Calculated properties

According to PBEsol on HSE06 geometries, an interstitial Co atom (Co_i) in m-HfO2 (charge +2, spin 1/2, about Ci symmetry, nucleus: Hf with 7 O at 2.05 to 2.23 Å and 1 Co at 2.53 Å, 2.53 Å from the atom with the most spin, mean of 2 alike) (remark: hardly checked against measurements for such a metal; the isotropic part lacks core polarization) has an isotropic hyperfine coupling constant of ¹⁷⁷Hf of -1.57 MHz and an axial part (A∥ − A_iso)/2 of the ¹⁷⁷Hf hyperfine tensor of 0.32 MHz.